DFT (LDA) gives orthorhombic Cu₂GeSeTe₂ [Cmc2₁, No. 36] a N(E) within ~0.4 eV of EF of 0.344 states/eV per atom.
r2SCAN+SOC predicts that monoclinic ZrTiV₄Mo₆ [C2/m, No. 12] has a N(E) within ~0.4 eV of EF of 1.034 states/eV per atom.
DFT (r2SCAN) predicts that WTiSn2S8 [C2/m] has a N(E) within ~0.4 eV of EF of 0.392 states/eV per atom.
vdW-DF predicts that orthorhombic AlW₂Ti [Imm2, No. 44] has a N(E) within ~0.4 eV of EF of 0.709 states/eV per atom.
DFT (r2SCAN) predicts that monoclinic V₂TaCrNb₂C₆ [C2, No. 5] (remark: not the ground state; doubtful) has a N(E) within ~0.4 eV of EF of 0.410 states/eV per atom, a DOS spin polarization near EF of 9.26 % and a max. atomic spin moment ms of 2.235 μB.
WC gives orthorhombic Nb₁₁Os [Immm, No. 71] (12 GPa) a N(E) within ~0.4 eV of EF of 1.034 states/eV per atom.
hybrid DFT (HSE06) predicts that La2Pd4Pt3AuAg2 [Pm] has a N(E) within ~0.4 eV of EF of 0.499 states/eV per atom and an energy of mixing ΔE_mix (reference states: LaPd₂Pt₂Ag and LaPd₂Au₂Ag, both in space group Imm2) of 2.660 meV atom⁻¹.
WC gives orthorhombic BaCaMg₂Au₄Sn₂ [C222, No. 21] a N(E) within ~0.4 eV of EF of 0.491 states/eV per atom.